First-principles data

decomposition of surface-bound MoO2 to surface-bound MoO and oxygen adatom on Mo(111) by rev-vdW-DF2 → d(Mo–O) at the transition state for the bond being cleaved 2.90 Å, rigid-slab imaginary frequency at the first-order saddle point, given as a positive number 84 cm-1, net adsorbate charge at the transition state from Bader analysis -1.56 e, zero-point energy contribution to the forward activation barrier -0.03 eV
β-Si3N4 (P63/m), P on Si's site next to interstitial H, net spin 0 μB at charge +2 and 1 μB at charge +1, in a metastable form at charge +2 by hybrid DFT (HSE06) (remark: a lower electronic state was found; it has rearranged away from the named sites; one charge is never the lowest (negative U); the pair isn't bound at some charges; the carrier changes its orbital on the way; one vibration describes it poorly; such barriers missed their lab check, and real ones can be far lower) → classical hole trapping barrier from configuration-coordinate potential energy curves, defect charge +1 before capture 0.25 eV
fluorosilicate glass (SiOF) with 7 atomic percent fluorine (model composition Si36F8O68), one Xe atom, most stable location in one simulation box, center-to-nearest-atom distance in undisturbed glass: 3.3 Å, shortest contact: Xe···F 3.36 Å by r²SCAN+rVV10 (remark: not checked against measurements; the glass is a bond-switching model) → insertion energy (from the gas phase, negative when bound) -0.34 eV, change in zero-point energy on dissolution 0.01 eV
GaN (P63mc) with Si on 1.39% of the Ga sites (6.1×10²⁰ cm⁻³), periodic array of neutral dopants, at the undoped r2SCAN lattice, no spin-orbit coupling by LAK on r²SCAN geometries (remark: the same calculation in HSE06 missed its lab check) → m_opt,∥c (undoped host, RBA, matched electron concentration) 0.346 m₀, in-plane (⊥ c) electron optical mass for the rigid-band host at equal carrier concentration 0.388 m₀
adsorbed SiH3 on amorphous Al2O3 at an OH coverage of 7.2 groups per nm², not dissociated, surface concentration 0.90E14 cm-2 by rev-vdW-DF2//r²SCAN+rVV10 (remark: not checked against measurements; one small patch, and a learned potential made the glass; the surface is metastable, as it has a lower form) → adsorption energy E_ads (negative = exothermic) -0.64 eV
amorphous In-Ga-Zn oxide (In:Ga:Zn = 1:1:4), O atom (bonded to 1 Ga and 3 Zn; to 1 Ga and 2 Zn without the defect; 3.07 Å from the defect) at an O vacancy (charge 0; the missing O was bonded to 1 In, 1 Ga and 1 Zn; nearest metals Ga at 1.4 Å, Zn at 1.5 Å, In at 2.8 Å, Ga at 3.3 Å and Zn at 3.5 Å) by HSE06 on r²SCAN geometries (remark: such values missed their lab check; a learned potential made the glass) → ¹⁷O QCC (C_Q) 2.28 MHz
clean Cu(111) surface, reaction [C2H4S]H* + RuO4 → [C2H4S]ORuO2(OH)* at a full inhibitor layer of ethanethiol (bound by EtSH → C2H5S* + ½ H2; 6.1 per nm²), cell footprint 1.48 nm², gas pressure set to 10 Pa by transition-state theory on rev-vdW-DF2//r²SCAN+rVV10 (remark: not checked against measurements; each molecule is taken to wait as the bound ion; the adsorbed precursor is ionized, so this holds only at about one per cell; with estimated vibrations) → Arrhenius activation energy Ea with the adsorbed state as initial state, T = 250 °C 1.11 eV, log10 of the rate constant from the adsorbed state in s⁻¹ at 250 °C 0.9
PSG with a cation fraction P/(P + Si) of 1/9 (model Si32P4O74), reaction Si-O + HCl → Si-Cl + H-O of one molecule with one Si-O bond, for one 1.63 Å Si–O bond chosen for its low-energy transition state, attacked Si coordinated by 4 O, leaving O by 2 Si, Si–O–Si angle 127° by rev-vdW-DF2 on r²SCAN+rVV10 geometries (remark: the same calculation in r2SCAN+rVV10 missed its lab check on reaction energies; the glass is a bond-switching model) → reaction energy relative to the gas-phase molecule and the pristine glass (negative = exothermic) 0.31 eV
a single Mo adatom on Ru(10-10) by transition-state theory on RPBE with PBEsol's prefactor (remark: the same calculation in r2SCAN+rVV10 missed its lab check on barriers; the slab's magnetism may be an artefact) → jump rate per path in the next-easiest direction after the easiest at 25 °C 2.4e-05 s⁻¹, jump rate per path in the next-easiest direction after the easiest at 100 °C 0.057 s⁻¹, jump rate per path in the next-easiest direction after the easiest at 250 °C 400 s⁻¹, jump rate per path in the next-easiest direction after the easiest at 400 °C 55000 s⁻¹
N-covered Al3Ta(110) surface with Al termination (atomic N adlayer), slab cell with a surface area of 1.4 nm² by rev-vdW-DF2 (remark: not checked against measurements; the surface itself rearranges; at best metastable in rev-vdW-DF2; may be far too high, as forms that rebuild the surface were set aside) → integral formation energy per adsorbate at 11.5 nm⁻², referred to gaseous N2 -0.98 eV, integral formation energy per adsorbate at 12.2 nm⁻², referred to gaseous N2 -0.87 eV
the gas-phase dissociation MoCl5(SMe) → MoCl5 + SMe by ωB97M-V//ωB97X-D3(BJ) (remark: not checked against measurements; spin-contaminated) → dissociation energy at 0 K 0.72 eV
otherwise H-covered Si(001) with a (2×1) reconstruction, reaction Cl* + H* → HCl(g) (recombinative desorption) with one atom from each of two neighbouring top atoms that aren't dimerised (GeH-Cl and GeH-H), in-plane supercell area 2.36 nm² by r²SCAN+rVV10 (remark: the surface rearranged as it relaxed) → TS distance between the Cl and H atoms that become bonded 1.97 Å, d(Ge–H) at the TS (bond cleaved) 1.78 Å, d(Ge–Cl) at the TS (bond cleaved) 3.23 Å, lower bound on the magnitude of the imaginary frequency at the transition state 605 cm-1
Si dangling bond backed by two C and one N near the nitrided SiO2/4H-SiC(11-20) interface, 0.6 Å into the 4H-SiC from interface 2, total charge 0, reaction: Si-H + HF → Si-F + H2 by DFT (r2SCAN) (remark: one path at one site in one model; not checked against measurements) → energy of the reaction's starting structure, taking the isolated uncharged passivated site plus HF in vacuum as zero 0.54 eV, energy of the transition state with respect to a lone neutral passivated site and a free HF molecule 1.86 eV, FS energy vs. lone neutral passivated center and HF(g) -0.16 eV, reaction energy from isolated reactants to isolated products -1.38 eV
Ru2Al3 (I4/mmm, No. 139), oxygen interstitial migration, transport along [001], the axis of lowest mobility by RPBE + harmonic transition-state theory on rescaled r²SCAN geometries and vibrations (remark: not checked against measurements) → log₁₀[D(100 °C)/(m² s⁻¹)] -35.7, log₁₀[D(400 °C)/(m² s⁻¹)] -22.5, log₁₀[D(800 °C)/(m² s⁻¹)] -16.3, activation energy for diffusion from the Arrhenius slope at 400 °C 2.21 eV, common logarithm of the diffusion frequency factor D₀ in m²/s at 400 °C -5.9
aluminum (Fm-3m, No. 225), decohesion between adjacent (100) planes, bulk interplanar distance at the cut d = 1.99 Å by DFT (r2SCAN) → unrelaxed E_sep (opening δ = 0.15 Å) 0.063 J/m^2, unrelaxed E_sep (opening δ = 0.3 Å) 0.222 J/m^2, unrelaxed E_sep (opening δ = 0.45 Å) 0.435 J/m^2, unrelaxed E_sep (opening δ = 0.6 Å) 0.671 J/m^2, unrelaxed E_sep (opening δ = 0.8 Å) 0.982 J/m^2, unrelaxed E_sep (opening δ = 1.05 Å) 1.300 J/m^2
hafnium (P6_3/mmc, No. 194), aluminum on a lattice site (Al_Hf) by PBEsol on r²SCAN geometries (remark: not checked against measurements) → heat of solution of Al from bulk aluminum -0.63 eV